{"formula": "HfO₂, tetragonal, S.G. P42/nmc, 12.5% of cation sites occupied by Ce", "case": "in-plane cell vectors of the polar phase's (001) plane scaled by +2% biaxial strain, own orientation of lowest energy, one special quasi-random Hf₂₈Ce₄O₆₄ cell", "xc": "HSE06 on r2SCAN+rVV10 geometries", "remark": "not checked against measurements; the tetragonal cell is distorted, and is tetragonal only on average", "theoretical band gap Eg (counting any defect levels) [eV]": 3.97}